First-principles data

crystal & symmetry & case & experiment & theory & remark & calculated band gap [eV] \\
\hline
ordered Ga₀.₈₇₅Al₀.₁₂₅Te₀.₁₂₅Se₀.₈₇₅ & P3m1 & - & - & GW (G₀W₀@r²SCAN) & - & 1.81 \\
CdI2-type SiS₂ & - & - & - & HSE06+D3(BJ) & - & 2.23 \\
FrAgCu2S2 & C2/m & C2/m order with 33% unlike pairs & - & HSE & - & 2.77 \\
V₃Te₂Se₄ & Cm & +1% [010] uniaxial strain & - & PBEsol+DMFT & - & 0.00 \\
ordered Hg₀.₂₅Cd₀.₇₅Se₀.₇₅Te₀.₂₅ & P3m1 & - & - & HISS & - & 0.76 \\
BeHg₃SeTe₃ & Amm2 & - & - & r²SCAN & doubtful: so small a gap may close between the k-points & 0.04 \\
trirutile WV₂O₆ & - & +1.5% uniaxial deformation along [100], cell otherwise fixed & - & r²SCAN & - & 0.00 \\
CaInPb & P63/mmc & at 2 GPa & - & GGA-PBEsol & - & 0.00 \\
manganese telluride MnTe & P4/nmm & - & MnTe (P63/mmc): band gap 1.3 eV (approximate) & HSE & not the ground state & 0.00 \\
MnPd₂Ni intermetallic & P4/mmm & - & - & PBEsol+SOC & not the ground state & 0.00 \\
C₆H₇N₃O₃ & P2₁/c & (001) plane strained biaxially by +0.8% & - & HSE06+D3(BJ) & - & 4.19 \\
TiAl₆ intermetallic & C2/m & - & - & HSE & - & 0.00 \\
CO₂ & Pbcn & - & - & evGW0@r²SCAN & - & 11.14 \\
rubidium silver copper telluride Rb₂AgCuTe₂ & P6̄m2 & - & - & r²SCAN50 & - & 3.67 \\
CrPt9Ag2 & P4/mmm & spins alternating (110) planes & - & GGA-PBEsol & - & 0.00 \\
Ca₂H₃Br & P3̄m1 & +0.8% [0001] uniaxial strain & - & DSH & - & 3.22 \\
MoRu₅ intermetallic & Cmmm & - & - & HSE & - & 0.00 \\
HfZr3Se6Te2 & P3m1 & at 1.5 GPa & - & rev-vdW-DF2 & - & 0.00 \\
ScB₄N₅ & Imm2 & - & - & mTASK & - & 0.94 \\
TaIr & Cmcm & - & - & HSE & - & 0.00 \\
C4H8N2OS & P21/c & at 2 GPa & - & LDA & - & 2.63 \\
Ir₇Al intermetallic & I4/mmm & - & - & HSE12 & - & 0.00 \\
ruthenium palladium nickel silicide RuPd₂NiSi₄ & Pm & - & - & PBEsol+DMFT & - & 0.00 \\
V₆WFe intermetallic & Amm2 & (001) plane strained biaxially by +1% & - & HISS & - & 0.00 \\